{"compound": "CaCl6NaTi", "space_group": "C2/c", "method": "r2SCAN+U+rVV10", "electron effective mass along a [m_e]": 7.4, "effective electron mass in the b direction [m_e]": 8.7}